Q: What does r2SCAN give for tetragonal Ga1 Mg5 Tl2 [I4/mcm, #140]?
A: The volume is 22.1 Å³ per atom.

Task: estimate the phonons at Γ and the response to a field (r2SCAN+rVV10) result for chalcopyrite CuGaTe2 [I-42d].
Answer: static permittivity, as AMSET was given it 13.3 and polar phonon's effective energy 25 meV

Task: estimate the r2SCAN+D4 result for monoclinic Mo1 Nb1 P8 Si4 [Pm, #6].
Answer: shear modulus 38 GPa and Young's modulus 92 GPa

Task: estimate the r2SCAN result for cubic N1 Pd1 Ti3 [Pm-3m, #221].
Answer: spin polarisation of the current, negative for the minority spin 0.00 %, lowest plasma frequency of any direction 3.44 eV, highest plasma frequency of any direction 3.44 eV, resistivity times mean free path 16.6 10⁻¹⁶ Ω m², resistivity times mean free path, along the best axis 16.6 10⁻¹⁶ Ω m² and resistivity times mean free path, along the worst axis 16.6 10⁻¹⁶ Ω m²